Simulation summary

Formula & Space group & Method & Remark & net magnetic moment μ [μB per atom] \\
\hline
NiAs-type CrSe & P63/mmc & r2SCAN+rVV10 & the magnetic order is undecided & 2.00 \\
Fe$_{10}$ZnNa$_9$Se$_{12}$S$_8$ & I-4 & r2SCAN+rVV10 & - & 0.03 \\
K2CuCl4 & P42/mnm & r2SCAN+U & - & 0.00 \\
Mg5Fe3H20 & Cm & DFT (r2SCAN) & - & 0.00 \\